Li2TaNbO6 in R-3, +1.5% uniaxial strain along [0001] | SevenNet-l3i5 (machine-learned potential) | strain energy per atom: 1.421 meV/atom | longitudinal stress in uniaxial tension (+) or compression (−): 2.793 GPa
CrZrCN in No. 160, -1.5% isotropic strain within the (0001) plane | SevenNet-0 (machine-learned potential) (remark: not the ground state) | strain energy per atom: 5.794 meV/atom | mean in-plane stress (negative in compression): -5.811 GPa
Ag4VO4 in I-4, +1% biaxial strain in the (100) plane, other dimensions held | PBEsol | strain energy per atom: 1.433 meV/atom | mean in-plane stress (negative in compression): 1.892 GPa
In2SeS in P-6m2, +2% biaxial strain in the (0001) plane | PET-MAD-S 1.6+D3(BJ) (machine-learned potential) | strain energy per atom: 5.925 meV/atom | mean in-plane stress (negative in compression): 1.633 GPa
Zr3Mo3GaSn in R3, +0.75% uniaxial strain along [1-100] | MACE-MPA-0 (machine-learned potential) | strain energy per atom: 0.526 meV/atom | longitudinal stress in uniaxial tension (+) or compression (−): 1.228 GPa
WMoCo₆ in No. 187, uniaxial strain ε = +2% along [0001] | EAM (force field) | strain energy per atom: 3.921 meV/atom | longitudinal stress in uniaxial tension (+) or compression (−): 5.074 GPa
NbRu₃Al₂ in No. 65, uniaxial strain ε = +1.2% along [001] | MACE-MPA-0 (machine-learned potential) | strain energy per atom: 2.141 meV/atom | longitudinal stress in uniaxial tension (+) or compression (−): 3.871 GPa
Ga2NAs in P3m1, +1.2% biaxial strain in the (0001) plane | r2SCAN | strain energy per atom: 2.885 meV/atom | mean in-plane stress (negative in compression): 2.348 GPa
HfZr₂TiO₈ in No. 65, -3% isotropic strain within the (001) plane | PBE | strain energy per atom: 25.16 meV/atom | mean in-plane stress (negative in compression): -10.92 GPa
AlIn₂GaO₆ in No. 146, -4.5% isotropic strain within the (0001) plane | PBE | strain energy per atom: 57.72 meV/atom | mean in-plane stress (negative in compression): -19.04 GPa
TiMoIr₃Co₃ in No. 115, -1% isotropic strain within the (001) plane | PET-MAD-S 1.6 (machine-learned potential) | strain energy per atom: 3.726 meV/atom | mean in-plane stress (negative in compression): -4.680 GPa
CdHg₂Te₃ in No. 5, +3% [100] uniaxial strain, lateral dimensions fixed | LDA | strain energy per atom: 4.504 meV/atom | longitudinal stress in uniaxial tension (+) or compression (−): 1.613 GPa
BST50 in No. 123, uniaxial strain ε = -2.4% along [110] | LAK | strain energy per atom: 7.598 meV/atom | longitudinal stress in uniaxial tension (+) or compression (−): -7.494 GPa
yttrium orthoaluminate in No. 74, uniaxial strain ε = -0.75% along [100] | PET-OMAD-S (machine-learned potential) | strain energy per atom: 0.586 meV/atom | longitudinal stress in uniaxial tension (+) or compression (−): -2.496 GPa
MgAl₂SnO₆ in No. 164, -2% isotropic strain within the (0001) plane | MACE-MPA-0+D3(BJ) (machine-learned potential) | strain energy per atom: 10.54 meV/atom | mean in-plane stress (negative in compression): -8.006 GPa
Au2P3 in C2/m, +1.5% uniaxial strain along [001] | PET-OMat-S (machine-learned potential) | strain energy per atom: 0.853 meV/atom | longitudinal stress in uniaxial tension (+) or compression (−): 0.979 GPa